[r2SCAN] Ta3O4N (P21/m): density ρ = 11.55 g cm⁻³, energy above the convex hull of competing phases = 73 meV per atom, E_coh per atom = 7.45 eV per atom
[r2SCAN+rVV10] CuInSn2SiN4 (P21/c): density ρ = 6.31 g cm⁻³, energy above the convex hull of competing phases = 142 meV per atom, E_coh per atom = 4.44 eV per atom
[r2SCAN] CuZr2MoN4 (P21/m): density ρ = 6.76 g cm⁻³, energy above the convex hull of competing phases = 132 meV per atom, E_coh per atom = 6.09 eV per atom, density of states at the Fermi level = 0.16 per eV per atom
[r2SCAN] Cd2SnGeP4 (I-4): density ρ = 4.68 g cm⁻³, energy above the convex hull of competing phases = 4 meV per atom, E_coh per atom = 3.02 eV per atom
[r2SCAN] RbNdTa2O6 (Pmma): density ρ = 8.72 g cm⁻³, energy above the convex hull of competing phases = 128 meV per atom, density of states at the Fermi level = 0.32 per eV per atom
[r2SCAN+rVV10] InGeSb (Pbcn): density ρ = 5.65 g cm⁻³, energy above the convex hull of competing phases = 75 meV per atom, E_coh per atom = 3.23 eV per atom, density of states at the Fermi level = 0.00 per eV per atom
[r2SCAN] SrCaFeNbO6 (Cc): density ρ = 5.08 g cm⁻³, energy above the convex hull of competing phases = 20 meV per atom, E_coh per atom = 6.05 eV per atom
[r2SCAN] CaMo3P (R3m): density ρ = 6.32 g cm⁻³, energy above the convex hull of competing phases = 231 meV per atom, E_coh per atom = 4.78 eV per atom, density of states at the Fermi level = 0.48 per eV per atom